Calculated properties

rev-vdW-DF2//r2SCAN+rVV10 predicts that the reaction In* + F* + Htfac(g) → In(tfac)* + HF(g) (tfac = trifluoroacetylacetonate) at a top In atom (originally bonded to 6 F) on (01-12) InF3 (1.17 nm² surface cell) (remark: not checked against measurements) has an energy of reaction for ligand uptake of -0.28 eV.
harmonic transition-state theory on optB88-vdW//rev-vdW-DF2 predicts that the reaction ScCp3* → Sc(cyclo[CCHCHCHCH])Cp2* + H* on Al/Sc-terminated Al3Sc(111) precovered with 15.3 Al per nm² (surface cell area 2.03 nm²) (remark: the same calculation in rev-vdW-DF2 missed its lab check on clean surfaces' barriers; the surface itself rearranges; the barrier may be too high, as the path starts above the reactants' lowest state; a lower path, on which other bonds change too, may exist; the barrier may be too low, as DFT didn't follow the whole path; may be too fast, as any rise to the separated fragments isn't counted) has a decadic logarithm of the forward rate coefficient in s⁻¹ at 200 °C of 3.2, a decadic logarithm of the forward rate coefficient in s⁻¹ at 300 °C of 4.8 and a decadic logarithm of the forward rate coefficient in s⁻¹ at 400 °C of 6.0.
HSE06 on r2SCAN geometries gives a Zn atom (bonded to 4 O; 3.60 Å from the defect) at an O vacancy (charge +2; the missing O was bonded to 3 In and 1 Zn; nearest metals In at 2.2 Å, Zn at 2.4 Å, In at 2.4 Å, In at 2.5 Å and Zn at 2.8 Å) in a-In–Ga–Zn–O with cation ratio In:Ga:Zn = 2:1:3 (remark: such values missed their lab check; a learned potential made the glass) a ⁶⁷Zn quadrupolar coupling constant C_Q of -16.5 MHz.
r2SCAN-D4//ωB97X-D3(BJ) gives the gas-phase dissociative electron attachment e⁻ + YCl3(PMe3) → YCl2(PMe3) + Cl⁻ (remark: not checked against measurements) a thermodynamic energy threshold E_thr at 0 K of 2.18 eV.
HSE06 on r2SCAN geometries gives an O atom (bonded to 1 In, 1 Ga and 2 Zn; 3.20 Å from the defect) at an O vacancy holding one H (charge -1; as H on metal; the missing O was bonded to 2 In, 1 Ga and 1 Zn; nearest metals Zn at 2.0 Å, In at 2.2 Å, In at 2.3 Å, Ga at 2.5 Å and Ga at 3.3 Å) in a-In–Ga–Zn–O with cation ratio In:Ga:Zn = 4:1:1 (remark: such values missed their lab check; a learned potential made the glass; it may ionize in a larger cell; metals trap two of the electrons, and in HSE06 such forms are almost never as stable as charge +1; the sign means little, as η is near 1) a ¹⁷O NMR quadrupolar coupling parameter C_Q of 2.42 MHz.
r2SCAN+rVV10 predicts that a short-circuited V(001)/PbZr0.5Ti0.5O3(001)/V(001) capacitor with a tetragonal P4mm film (17 cation planes thick, ending in (Zr,Ti)O2, ordered alloy, bcc V strained to fit the film, abrupt single-domain model, planes counted from the interface that the polarization points away from) (remark: not checked against measurements; the electrode is strained by up to 5.3%) has a LDOS at EF (cation plane 13) of 0.22 per eV per cation, a LDOS at EF (cation plane 14) of 0.013 per eV per cation, a LDOS at EF (cation plane 15) of 0.38 per eV per cation, a LDOS at EF (cation plane 16) of 0.017 per eV per cation and a LDOS at EF (cation plane 17) of 0.34 per eV per cation.
r2SCAN-D4/SMD//B3LYP-D4 gives the aqueous cleavage of the Sn-O bond of Sn(OH)3-OZn(OH)(H2O)2 (a cluster model of an oxide of In, Ga, Zn or Sn, such as IGZO or ITO) by oxalic acid (3 additional explicit waters, etchant concentration 1 mol/L, via initial coordination of the entering group to the metal) (remark: this method missed its lab check; the change with temperature is unreliable; the metal has fewer neighbors than in many solids, so may react far more easily than its film; the metal may hold too few waters; ωB97M-V's barriers on metals are below measured ones; forms with a further bridge, which can be much lower, were left out) a common logarithm of the transition-state theory (TST) rate per bond per second in 1 molar etchant at 80 °C of 1.3.
ωB97M-V/C-PCM//B3LYP-D4 gives the aqueous cleavage of the Ge-O bond of Ge(OH)3-OGe(OH)3 (a cluster model of GeO2) by oxalic acid (associative pathway, 3 additional explicit waters, etchant concentration 1 mol/L) (remark: this method missed its lab check; in ωB97M-V/SMD it lies below a neighboring minimum, so is no barrier from that side) a relative free energy of the second transition structure (H transfer) at 25 °C, with the sum of the isolated reactants set to zero of 35.8 kJ/mol.
rev-vdW-DF2 gives SiHI2 adsorbate on Ni/Si-terminated NiSi(111) with a preadsorbed iPr-amd density of 1.3 nm⁻² (1.54 nm² cell, iPr-amd: N,N'-diisopropylacetamidinate) (remark: this method missed its lab check on clean surfaces) an energy of formation from HI(g), SiH4(g) and H2(g) of -2.56 eV.
r²SCAN gives a Ga atom (bonded to 4 O; 3.23 Å from the defect) at an O vacancy (charge +2; the missing O was bonded to 1 In and 2 Ga; nearest metals Ga at 2.0 Å, In at 2.4 Å, Ga at 3.0 Å, Ga at 3.1 Å and Ga at 3.2 Å) in a-In–Ga–Zn–O with cation ratio In:Ga:Zn = 1:2:1 (remark: such values missed their lab check; a learned potential made the glass) a ⁷¹Ga quadrupolar coupling constant C_Q of 13.2 MHz and a η (EFG) of 0.81.
r2SCAN+rVV10 predicts that the ligand transfer F* + HCOOH → HCOO* + HF, which hands HCOO to a top Zr atom (originally bonded to 6 F) on β-ZrF4(-111) slab (1.80 nm² surface cell) (remark: this method missed its lab check on barriers; the barrier may be largely the molecule's release from another site; the saddle may be that of another motion) has an intrinsic barrier from the adsorbed state of 1.55 eV, an ETS − E_separated reactants of 0.27 eV and a reverse activation energy from the adsorbed products of 0.01 eV.
transition-state theory with Eckart tunneling on CCSD(T)//ωB97X-D3(BJ) predicts that the gas-phase oxidative addition Pt(CH3)2(CO) + HBr → PtH(CH3)2Br(CO) (remark: the same calculation in ωB97M-V missed its lab check on rates; part of the path wasn't followed, so the barrier may be higher; overstated, as the saddle lies below the reactants; may be far slower at low pressure; its basis overbinds saddles with such heavy atoms, so the barrier is probably too low) has a common logarithm of the high-pressure limiting rate coefficient in cm³ molecule⁻¹ s⁻¹ at 100 °C of -9.6, a common logarithm of the high-pressure limiting rate coefficient in cm³ molecule⁻¹ s⁻¹ at 200 °C of -9.7, a common logarithm of the high-pressure limiting rate coefficient in cm³ molecule⁻¹ s⁻¹ at 300 °C of -10.1 and a common logarithm of the high-pressure limiting rate coefficient in cm³ molecule⁻¹ s⁻¹ at 400 °C of -10.5.
r2SCAN-D4//ωB97X-D3(BJ) predicts that the gas-phase dissociative electron attachment e⁻ + AsMe2(OSiMe3) → AsMe(OSiMe3) + CH3⁻ (remark: not checked against measurements) has a thermodynamic energy threshold E_thr at 0 K of 2.62 eV.
HSE06 on r2SCAN geometries predicts that an O atom (bonded to 3 Ga; 2.55 Å from the defect) at interstitial H (charge +1; as a hydroxyl; nearest metals Ga at 2.4 Å, Ga at 2.5 Å, Ga at 2.6 Å, Ga at 3.0 Å and Ga at 3.4 Å) in amorphous In-Ga mixed oxide with a molar In-to-Ga ratio of 1:5 (remark: such values missed their lab check; a learned potential made the glass) has a ¹⁷O NMR quadrupolar coupling parameter C_Q of 3.90 MHz.
r²SCAN gives interstitial carbon at the coincidence boundary between IrAl(110) and the O-terminated (0001) surface of α-quartz SiO2 (Γ = 1/1.27 atoms/nm², 10:6 interface supercell, twisted by 0°, SiO2 lattice strained 1.4% and -0.6%) (remark: not checked against measurements; an idealized interface, with no sites tried inside the SiO2; the partner has distorted; the host has moments that may be an artifact; the conductor would break within itself first; the fracture surfaces are metastable; the bare oxygen-rich face may have a lower form) a surface segregation energy of an interstitial solute from bulk IrAl onto the IrAl fracture surface (< 0 when bound) of -4.29 eV.
r²SCAN gives a Ga atom (bonded to 5 O; to 4 O without the defect; 2.42 Å from the defect) at interstitial H (charge -1; as a hydroxyl; nearest metals Ga at 2.4 Å, Ga at 2.5 Å, Ga at 2.6 Å, Ga at 2.8 Å and Zn at 3.0 Å) in amorphous Ga-Zn mixed oxide with a molar Ga-to-Zn ratio of 2:1 (remark: such values missed their lab check; a learned potential made the glass; metals trap two of the electrons; includes a lasting rearrangement of the glass) a ⁷¹Ga quadrupolar coupling constant C_Q of 15.2 MHz and a η (EFG) of 0.10.
r2SCAN+rVV10 gives the reaction Al(CH3)3(g) → Al(CH3)2* + CH3* (dissociative adsorption; Al(CH3)2 goes to the N rest atom and CH3 to the Al adatom) at an adatom and the nearest rest atom (bare Al and bare N) on clean AlN(000-1)-(2×2) surface with Al adatoms (1.00 nm² surface cell) (remark: not checked against measurements) an E_ads of the unreacted molecule (negative = bound) of -3.57 eV.
LC-ωPBE-D3(BJ)/SMD//B3LYP-D4 predicts that the aqueous cleavage of the Si-O bond of Si(CH3)(OH)2-OSiH3 (a cluster model of a low-k organosilicate) by HF2⁻ (no further explicit waters, etchant at 1 mol/L, associative path) (remark: this method missed its lab check; the change with temperature is unreliable; with so few waters the barrier may be far off) has a common logarithm of the transition-state theory (TST) rate per bond per second in 1 molar etchant at 80 °C of 4.6.
HSE06-D3(BJ)//r2SCAN+rVV10 gives the etch step (*Si)SiBr3 + Br(g) → *Si• + SiBr4(g) (Br• breaking the last Si-Si back bond; once the site has reacted with 2 HBr) on Si(111), with one H on each top Si atom (1.15 nm² cell) (remark: not checked against measurements; the path was followed in a higher electronic state) a reaction energy of the product desorption step of 0.59 eV.
PW6B95-D3(BJ)//ωB97X-D3(BJ) predicts that the gas-phase reaction Mo(N(CH3)2)4 + cyclo[NHSiH2NHSiH2] → Mo(NHSiH2NHSiH2N(CH3)2)(N(CH3)2)3 (second reactant: a molecular model of a silazane ring of two Si; surface modeled: silicon nitride) (remark: not checked against measurements; a structure keeps a stray imaginary mode) has a ΔHr(T = 298 K) of -93.1 kJ/mol.
PBEsol ΔSCF on r2SCAN+rVV10 geometries gives a surface Hf atom (bonded to 6 O, and to F of the adsorbate; 2.0 Å below the adsorbate-free surface's top heavy atom; one of 2 alike) beside intact adsorbed MoF6 on hydroxylated monoclinic HfO2(-111) slab carrying 2.3 terminal OH groups, 2.3 bridging OH groups and 2.3 H2O molecules per square nanometer of surface (surface coverage 0.76 nm⁻²) (remark: its lab check passed, but had no case like this; its calibration, in a metal, may not carry over; a bond of the surface opens; less sure for a transition metal in a compound) a Hf 4f7/2 core-level binding energy (CLBE, from the surface's pre-adsorption vacuum level, aligned to one measured peak) of 20.76 eV.
ωB97M-V/SMD//B3LYP-D4 predicts that the aq. reaction producing NH3 + TiF3Cl from HCl + TiF3(NH2) (1 M undissociated species in pure water, implicit solvent only) (remark: checked against only a few measurements) has a Gibbs free energy of reaction at 25 °C of -50.6 kJ/mol and a reaction energy (electronic, no ZPE or thermal corrections) of -61.5 kJ/mol.
rev-vdW-DF2 gives interstitial Cl in the subsurface of Si-terminated TaSi2(10-12) (Cl areal density 1.0 nm⁻², energetically preferred site in the top 2.15 Å of the solid) (remark: this method missed its lab check on pure metals; a host atom moved far off its site; metastable, as a structure with a displaced host atom lies over 1 eV lower) an E_abs of Cl (gas ref. HCl − 0.5 H2, exothermic negative) of 5.28 eV.
transition-state theory on r2SCAN+rVV10 predicts that one CO2 molecule in borosilicate glass with an atomic ratio B:Si = 4:15 (modeled as Si30B8O72) (remark: not checked against measurements; the glass is a bond-switching model; may hold only below about 10^4 Pa; uncertain by an order of magnitude or more; a real film may be far more permeable) has a log10 of the permeation coefficient in mol/(m·s·Pa) (low-pressure limit, 25 °C, median of 5 cells) of -28.9.
detailed balance with unit sticking on optB88-vdW//rev-vdW-DF2 gives Al(N,N'-dimethylacetamidinate)(C2H5)2 on Al-terminated Ni2Al3(10-11) (Me-amd: N,N'-dimethylacetamidinate) (remark: the same calculation in rev-vdW-DF2 missed its lab check on binding energies) a log₁₀ of the desorption rate coefficient in s⁻¹ at 200 °C of -3.4, a log₁₀ of the desorption rate coefficient in s⁻¹ at 300 °C of 1.1 and a log₁₀ of the desorption rate coefficient in s⁻¹ at 400 °C of 4.2.
r²SCAN predicts that SnO2 (P42/mnm) doped on the Sn site at an atomic ratio As/(As + Sn) = 2.08% (5.7×10²⁰ cm⁻³) (neutral dopants on a regular lattice, r2SCAN cell of the dopant-free crystal) (remark: the same calculation in HSE06 missed its lab check) has a spin-orbit correction to the optical effective mass m*_opt in a rigid-band model of the pristine host at equal electron density of 0.0 %.
r2SCAN+rVV10 predicts that layered hexagonal AlN alloyed with Be and Ti (8.33% and 8.33% of the cation sublattice, respectively), flat layers imposed (zero stress, one Al40Be4Ti4N48 special quasirandom structure (SQS)) (remark: not checked against measurements) has an a lattice parameter of 3.272 Å and a unit-cell parameter c of 4.184 Å.
HSE06 on r2SCAN geometries gives a Zn atom (bonded to 4 O; 2.86 Å from the defect) at an O vacancy (charge +2; the missing O was bonded to 2 In and 2 Zn; nearest metals In at 2.1 Å, Zn at 2.4 Å, In at 2.5 Å, Zn at 2.7 Å and Zn at 2.9 Å) in amorphous In-Ga-Zn oxide (In:Ga:Zn = 5:1:3) (remark: such values missed their lab check; a learned potential made the glass; includes a lasting rearrangement of the glass) a ⁶⁷Zn quadrupolar coupling constant C_Q of 15.8 MHz.
HSE06 on r2SCAN+rVV10 geometries gives cation-codoped polar orthorhombic ZrO2 containing Sc (12.5% of cation sites) and Mo (6.25% of cation sites) (stress-free, one Zr26Sc4Mo2O64 SQS, most favourable unconstrained ferroelectric reversal path identified in a cell of 32 f.u.) a calculated band gap (at the transition state) of 3.38 eV.
HSE gives a silicon vacancy (V_Si) near the interface of SiO2 with (110)-oriented Si0.75Ge0.25 coherently strained to silicon (6.7 Å deep in Si0.75Ge0.25 from interface 1, site coordinated by 2 Ge and 2 Si) (remark: one site in one model; shallow levels aren't counted) a preferred charge state in the p-type limit (Fermi level at the Si0.75Ge0.25 VBM) of 0.00 e and a charge state with the lowest formation energy for EF at the CBM of Si0.75Ge0.25 of -2 e.
r2SCAN+rVV10 predicts that initially bare α-MoO3(010), after adsorbing 10.8 HF per nm² (1.29 nm² cell) (remark: a rebuilt layer, which a real surface needn't reach; the slab may be too thin) has a number of broken back bonds per cell of 6.
HSE06+D3(BJ) gives a near-interface Mo vacancy in the amorphous SiO2/monolayer MoS2 stack (3.1 Å deep in single-layer MoS2 (interface 2), S-coordinated site, CN = 6) (remark: one site in one model; shallow levels aren't counted; includes a wider rearrangement of the stack; the carrier is trapped on other atoms nearby) a stable defect charge at EF = EV of 1L-MoS2 of 1 e and a stable charge state with the Fermi level at the conduction band minimum of monolayer MoS2 of -2 e.